Simulation summary

CsBa$_{7}$Hf$_{8}$N$_{16}$ (Amm2) / r²SCAN (remark: the magnetic order is undecided) / net magnetic moment: 0.02 μB/atom
ZrCo$_{7}$Ga$_{16}$ (I4/mmm) / r²SCAN / volume: 15.8 Å³/atom
(22-3)-oriented Be$_{2}$B$_{2}$PN$_{5}$ surface (C2) / r²SCAN (remark: may be polar) / surface energy: 2.68 J/m2
spinel zinc gallate / G₀W₀@r²SCAN / computed band gap by G0W0: 5.06 eV
Mg$_{2}$ZnSeS$_{2}$ (Cmc2$_{1}$), substitutional chromium on the magnesium site / the study of a defect (r²SCAN, against HSE06's band edges) / defect's formation energy in mid-gap, under the growth that favours it: 0.82 eV
TcIrAl3 (I4mm), (001) surface / RPBE / adsorption energy of CO by RPBE: -1.37 eV
SrCoAl$_{2}$ (Cmcm) / r²SCAN / largest atomic moment: 0.70 μB / magnetisation: 0.00 T / size of the spin polarisation at Fermi level: 0.00 % / lead of parallel spins over the best other order: -8 meV per magnetic atom
NbIO6 (R-3) / HSE / formation energy: -1.18 eV/atom
Ba$_{13}$Hg$_{2}$Te$_{13}$ (I4/mmm) / HSE / computed least direct gap: 1.95 eV
NbNi$_{6}$IrPt$_{3}$ZnAl$_{8}$ (Imm2) / GGA-PBEsol / shear modulus: 77 GPa / Young's modulus: 204 GPa
CuAlPo$_{2}$ (I-42d) / r²SCAN+rVV10 / shear modulus: 21 GPa / Young's modulus: 55 GPa
CoVO4 (Cmcm), (011) surface, on: anion / r²SCAN+U / adsorption energy of H on an anion: -1.71 eV
Ti2W7N10 (Pm) / r²SCAN / shear modulus: 216 GPa / Young's modulus: 535 GPa
Mn2BiTe (P-6m2) / r²SCAN / net magnetic moment: 0.00 μB/atom
Mn$_{8}$TaSi$_{7}$N$_{16}$ (I-4), neutral nitrogen vacancy, N-rich / r²SCAN / formation energy: 2.74 eV
(001)-oriented scheelite-type yttrium orthovanadate surface (I4$_{1}$/a) / r²SCAN / surface energy: 0.84 J/m2
W24Mo3TcGeAs (P4mm) / r²SCAN / shear modulus: 151 GPa / Young's modulus: 382 GPa
In$_{2}$SbAs (P-4m2) / r²SCAN+rVV10 / volume: 31.3 Å³/atom
Cs2Ti3O6 (P-1) / r²SCAN / net magnetic moment: 0.00 μB/atom
NaScSn (P4/nmm) / r²SCAN / volume: 30.6 Å³/atom
Ta$_{3}$C (R-3m) / r²SCAN / bulk modulus: 243 GPa
KAgSe (P4/nmm) / r²SCAN+rVV10 / density: 4.93 g/cm³ / cohesive energy: 3.06 eV/atom; vs observed: density 4.84 g/cm³ (PbFCl type, X-ray density, X-ray diffraction)
Ac3AlTe6 (P21212) / r²SCAN / formation energy: -1.57 eV/atom
GaP$_{2}$O$_{2}$N$_{3}$ (Pbam) / r²SCAN / net magnetic moment: 0.00 μB/atom
Mg$_{31}$Zn$_{8}$RuO$_{40}$ (P4/mmm), hydrogen interstitial defect / the study of a defect (r²SCAN, against HSE06's band edges) / defect's formation energy in mid-gap, under the growth that favours it: 3.31 eV
GeSiTe2 (P63mc) / HSE / computed band gap: 0.00 eV
La$_{2}$Pt$_{2}$O$_{7}$ (Fd-3m), substitutional nitrogen on the oxygen site / r²SCAN, against HSE06's band edges / defect's donor level, below the conduction-band bottom: 1.83 eV / defect's acceptor level, above the valence-band top: 2.02 eV / defect's deepest level, from the nearer band edge: 0.67 eV / peak energy of the acceptor's emission: 1.64 eV / defect's classical barrier to capture: 1.76 eV
Mg$_{3}$Pt$_{6}$Ga$_{2}$Sb (I4/mmm) / r²SCAN / volume: 16.5 Å³/atom
BaRh$_{8}$Ga$_{6}$Bi$_{2}$ (P4/mmm) / r²SCAN / computed band gap: 0.00 eV
silver(I) carbonate (Ag$_{2}$CO$_{3}$) (P2$_{1}$/m) / r²SCAN / net magnetic moment: 0.00 μB/atom
Ca$_{11}$HfC$_{24}$ (C2/m) / r²SCANh / volume: 15.6 Å³/atom
Cu$_{2}$MoO$_{4}$ (R-3) / r²SCAN+U / volume: 14.3 Å³/atom